{"formula": "a-SiO2 with a surface fluorine concentration of 4.1 at./nm²", "case": "etch step (*O)SiF3 + HCl(g) → *OH + SiClF3(g) (HCl breaking the last Si-O back bond; once the site has reacted with 1 HF), at the Si that starts bonded to F at 1.56, F at 1.57, F at 1.57 and O at 1.61 Å, whose 1.61 Å bond breaks, 1.45 nm² cell", "xc": "transition-state theory on RPBE//r2SCAN+rVV10", "remark": "r2SCAN+rVV10 missed its lab check on barriers; one patch of a glass that a learned potential made; one site of one small amorphous model; the surface is metastable, as it has a lower form", "log10 of the reaction rate per free site in s⁻¹ from the gas phase at 1 Torr and 25 °C": -22.9, "log10 of the reaction rate per free site in s⁻¹ from the gas phase at 1 Torr and 250 °C": -12.1, "log10 of the reaction rate per free site in s⁻¹ from the gas phase at 1 Torr and 600 °C": -6.2}
{"formula": "Cl-saturated Si(001)-(2×1) surface", "case": "reaction AsH3(g) + Cl* → AsH2* + HCl(g) (exchange with a surface group; the two bonds swap partners) at a surface Si atom, 2.36 nm² cell", "xc": "transition-state theory on r2SCAN+rVV10", "remark": "not checked against measurements", "log10 of the reaction rate per free site (s⁻¹) from the gas phase at 1 Torr and 400 °C": -5.2, "log10 of the reaction rate per free site (s⁻¹) from the gas phase at 1 Torr and 600 °C": -3.3, "log10 of the reaction rate per free site (s⁻¹) from the gas phase at 1 Torr and 800 °C": -2.1, "log10 of the reaction rate per free site (s⁻¹) from the gas phase at 1 Torr and 1000 °C": -1.2}